Simulation summary

When an indium-vacancy complex (V_Si–In_Si) in Si (silicon) (in its lowest form at each charge) is calculated with HSE06 (remark: the spin is unsure), the formation energy change ΔE_form at the VBM for defect charge -1 and a -1.5% hydrostatic change in cell volume is -117 meV, the formation energy change ΔE_form at the VBM for defect charge -1 and a +1.5% hydrostatic change in cell volume is 101 meV, the formation energy shift for q = -1 at EF = EV under -2% in-plane biaxial strain on (001), energetically preferred orientation is -343 meV, the formation energy shift for q = -1 at EF = EV under +2% in-plane biaxial strain on (001), energetically preferred orientation is -43 meV, the E_form(ε = -1%) − E_form(ε = 0), uniaxial σ ∥ [110], q = -1, EF = EV, lowest-energy orientation is -186 meV and the E_form(ε = +1%) − E_form(ε = 0), uniaxial σ ∥ [110], q = -1, EF = EV, lowest-energy orientation is -64 meV.
When a pair made of a silicon-on-hafnium substitution and a fluorine-on-oxygen substitution (Si_Hf–F_O) in baddeleyite-type hafnia (in its lowest form at each charge) is calculated with HSE06 (remark: the supercell may bias an open shell's anisotropy; not checked against measurements), the formation energy change ΔE_form of the defect in charge state 0 for a -1.5% hydrostatic change in cell volume is 30 meV and the ΔEf (q = 0) at -1% strain under uniaxial stress along [100] is 12 meV.
When a copper-on-silicon substitution (Cu_Si) in quartz (silica) (P3221) (in its lowest form at each charge) is calculated with HSE06 (remark: the supercell may bias an open shell's anisotropy; not checked against measurements), the formation energy change ΔE_form of the defect in charge state 0 for a -1.5% hydrostatic change in cell volume is 2 meV, the formation energy change ΔE_form of the defect in charge state 0 for a +1.5% hydrostatic change in cell volume is 1 meV, the strain-induced shift in formation energy under -2% in-plane biaxial strain on (001), charge state q = 0 is 3 meV, the strain-induced shift in formation energy under +2% in-plane biaxial strain on (001), charge state q = 0 is -11 meV, the E_form(ε = -1%) − E_form(ε = 0), uniaxial σ ∥ [100], q = 0, lowest-energy orientation is -4 meV and the E_form(ε = +1%) − E_form(ε = 0), uniaxial σ ∥ [100], q = 0, lowest-energy orientation is -6 meV.
When a pair made of a lithium-on-gallium substitution and a boron-on-gallium substitution (Li_Ga–B_Ga) in GaN (gallium nitride) (in its lowest form at each charge) is calculated with HSE06 (remark: not checked against measurements), the formation energy change ΔE_form at the VBM for defect charge -2 and a -1.5% hydrostatic change in cell volume is -223 meV, the formation energy change ΔE_form at the VBM for defect charge -2 and a +1.5% hydrostatic change in cell volume is 203 meV, the formation enthalpy change of the defect in charge state -2 with -2% equibiaxial strain in the (001) plane, Fermi energy at the valence-band edge is -583 meV, the formation enthalpy change of the defect in charge state -2 with +2% equibiaxial strain in the (001) plane, Fermi energy at the valence-band edge is 157 meV, the E_form(ε = -1%) − E_form(ε = 0), uniaxial σ ∥ [100], q = -2, EF = EV, lowest-energy orientation is -184 meV and the E_form(ε = +1%) − E_form(ε = 0), uniaxial σ ∥ [100], q = -2, EF = EV, lowest-energy orientation is -19 meV.
When N on Al's site in wurtzite AlN (P63mc) (in its lowest form at each charge) is calculated with HSE06 (remark: not checked against measurements), the formation energy change ΔE_form at the VBM for defect charge +1 and a -1.5% hydrostatic change in cell volume is -125 meV, the formation energy change ΔE_form at the VBM for defect charge +1 and a +1.5% hydrostatic change in cell volume is 110 meV, the formation enthalpy change of the defect in charge state +1 with -2% equibiaxial strain in the (001) plane, Fermi energy at the valence-band edge is -332 meV, the formation enthalpy change of the defect in charge state +1 with +2% equibiaxial strain in the (001) plane, Fermi energy at the valence-band edge is 193 meV, the E_form(ε = -1%) − E_form(ε = 0), uniaxial σ ∥ [100], q = +1, EF = EV, lowest-energy orientation is -145 meV and the E_form(ε = +1%) − E_form(ε = 0), uniaxial σ ∥ [100], q = +1, EF = EV, lowest-energy orientation is -2 meV.
When N on C's site next to interstitial O in 4H-SiC (P63mc) (in its lowest form at each charge) is calculated with HSE06 (remark: not checked against measurements), the formation energy change ΔE_form at the VBM for defect charge -1 and a -1.5% hydrostatic change in cell volume is 156 meV, the formation energy change ΔE_form at the VBM for defect charge -1 and a +1.5% hydrostatic change in cell volume is -152 meV, the formation enthalpy change of the defect in charge state -1 with -2% equibiaxial strain in the (001) plane, Fermi energy at the valence-band edge is 293 meV, the formation enthalpy change of the defect in charge state -1 with +2% equibiaxial strain in the (001) plane, Fermi energy at the valence-band edge is -513 meV, the E_form(ε = -1%) − E_form(ε = 0), uniaxial σ ∥ [100], q = -1, EF = EV, lowest-energy orientation is 4 meV and the E_form(ε = +1%) − E_form(ε = 0), uniaxial σ ∥ [100], q = -1, EF = EV, lowest-energy orientation is -120 meV.
We ran HSE06 on Rh on Ga's site in beta-Ga2O3 (C2/m) (in its lowest form at each charge) (remark: not checked against measurements) and found that its formation energy change ΔE_form of the defect in charge state 0 for a -1.5% hydrostatic change in cell volume is 36 meV, its formation energy change ΔE_form of the defect in charge state 0 for a +1.5% hydrostatic change in cell volume is -34 meV, its strain-induced shift in formation energy under -2% in-plane biaxial strain on (001), charge state q = 0 is 76 meV, its strain-induced shift in formation energy under +2% in-plane biaxial strain on (001), charge state q = 0 is -85 meV, its ΔEf (q = 0) at -1% strain under uniaxial stress along [100] is 8 meV and its ΔEf (q = 0) at +1% strain under uniaxial stress along [100] is -7 meV.